Simulation summary

* the gas-phase protolysis Ti(NH2)2Cl2 + NH3 → Ti(NH2)3Cl + HCl: transition-state theory with Eckart tunneling on CCSD(T)//ωB97X-D3(BJ) (remark: the same calculation in ωB97M-V missed its lab check on rates; its basis overbinds saddles with such heavy atoms, so the barrier is probably too low) log10 of the bimolecular rate constant in cm³/(molecule·s) at 100 °C (high-pressure limit) -21.9, log10 of the bimolecular rate constant in cm³/(molecule·s) at 200 °C (high-pressure limit) -20.1, log10 of the bimolecular rate constant in cm³/(molecule·s) at 300 °C (high-pressure limit) -18.9, log10 of the bimolecular rate constant in cm³/(molecule·s) at 400 °C (high-pressure limit) -18.1
* monoclinic ZrO<sub>2</sub>, complex formed by a Ti-on-Zr substitution and a Ca-on-Zr substitution, charge -1, spin 1/2, about C1 symmetry, nucleus: Ca with 7 O at 2.20 to 2.56 Å, part of the defect, 4.54 Å from the atom with the most spin: r2SCAN on HSE06 geometries (remark: this charge is never the stable one) eQV_zz/h for ⁴³Ca -4.70 MHz, atomic spin population (Voronoi partitioning) 0.006 electrons